Computed values

According to DFT-r2SCAN, Gd3CuO6 [P-1, no. 2] has a volume per atom of 13.4 Å³/atom. According to DD-RSH-CAM with spin-orbit coupling, Li2PbZn3O6 [P31m] has a theoretical smallest vertical gap relative to the band gap E_g, both from DD-RSH-CAM of 0.00 eV. According to DFT-r2SCAN, the (010) surface plane of molybdenum(VI) oxide [P2_12_12_1, no. 19] (on: anion) has an E_ads(H) on an anion of -0.70 eV. According to DFT-r2SCAN, ScWN3 [I4/m, no. 87] has a theoretical density of 6.62 g/cm3 and a cohesive energy of 6.30 eV per atom.